DFT results

InGaSSe (Pmn2_1) was studied in PET-MAD-S 1.6 (machine-learned potential) (remark: doubtful: it relaxed to a cell whose proportions differ from the given one's by over 8%), where its volume equals 24.9 Å³ per atom.
Within r²SCAN, the Ta-Mo compound TaMo5 (P-1) is found to have a volume of 16.0 Å³ per atom.
the Hf-Au-In-Ga compound Hf4Au4In3Ga (P-43m) was studied in HSE12, where its volume equals 21.6 Å³ per atom.
Within PBEsol, Sc2HfSe4 (Cmmm) is found to have a volume of 21.5 Å³ per atom.